Calculated properties

We ran MS0 on the aluminum indium tin oxide Al2In2SnO8 in No. 12 (remark: doubtful: it includes the strain energy of another functional's geometry) and found that its ΔHf is -2.33 eV per atom.
When AgSc2AsSe2 in I-4m2 is calculated with r2SCAN+SOC, the calculated lowest direct bandgap is 1.853 eV.
We ran r2SCAN on Sc2Mn2Ni3Rh in Fmmm and found that its density of states N(E) averaged over approximately EF ± 0.4 eV is 0.415 states/eV per atom, its electron spin polarization in an energy window around EF is -29.31 %, its maximum phonon frequency at Γ (simulation cell) is 288.8 cm⁻¹, its largest single-site spin moment (m_max) is 3.966 μ_B and its energy relative to the composition-weighted average of ScMnRh2 and ScMnNi2 in their P4/mmm forms is -11.99 meV per atom.
We ran RPA@r2SCAN on the niobium gallium nitride NbGaN2 in No. 156 (remark: doubtful: it includes the strain energy of another functional's geometry) and found that its ΔHf is -0.43 eV per atom.
We ran TM on IrCuAl2 in P63mc and found that its density of states N(E) averaged over approximately EF ± 0.2 eV is 0.408 states/eV per atom.
We ran HSE06+D3(BJ) on BiAs3S2Te4 in No. 160 and found that its volume is 24.8 Å3/atom.
When the gadolinium rubidium thallium sulfide Gd3RbTl2S6 in No. 12 is calculated with r2SCAN (remark: without LO-TO splitting), the ω_max(Γ) is 266 cm⁻¹.
When ordered Ge0.5Sn0.5S1.5Se0.5 in No. 6 is calculated with HSE06+D3(BJ), the ΔHf is -0.43 eV per atom.
When B6AsP3Sb2 in No. 1 is calculated with PBEsol+D3, the calculated energy band gap is 0.57 eV.
We ran PBEsol on CaF2-type chromium dioxide and found that its ΔHf is -1.74 eV per atom. As measured, CrO2 (P42/mnm) has a formation enthalpy of -598 kJ/mol (298 K).
We ran PBEsol on the strontium tin selenide SrSnSe2 in No. 166 and found that its elastic stiffness coefficient c13 is 39.33 GPa, its elastic stiffness coefficient c33 is 77.27 GPa, its elastic stiffness coefficient c44 is 42.00 GPa, its Poisson's ratio (Hill) is 0.267, its vL (polycrystal) is 4.046 km/s and its polycrystalline shear wave velocity is 2.281 km/s.
When intermetallic Ti2MoAu in No. 225 is calculated with LDA, the density of states N(E) averaged over approximately EF ± 0.2 eV is 0.950 states/eV per atom, the average Fermi velocity is 3.232 10⁵ m/s, the Voigt–Reuss–Hill shear modulus is 65.71 GPa, the isotropic Young's modulus in the Voigt–Reuss–Hill (VRH) scheme is 177.5 GPa, the elastic stiffness coefficient c11 is 273.0 GPa and the elastic stiffness coefficient c12 is 160.1 GPa.